Within r2SCAN ΔSCF, Zr substituting for Si next to P substituting for Si (ZrSi–PSi) in low quartz (SiO2) (charge +1, atom: O with 1 P at 1.51 Å and 1 Zr at 2.03 Å, 1.5 Å from the defect) (remark: such values missed their lab check) is found to have a change in oxygen 1s binding energy from its perfect-crystal value of 1.47 eV, an initial-state component of the oxygen 1s XPS chemical shift, referenced to the defect-free host of 1.82 eV and a final-state contribution to the O 1s core-level shift relative to the perfect crystal of -0.35 eV.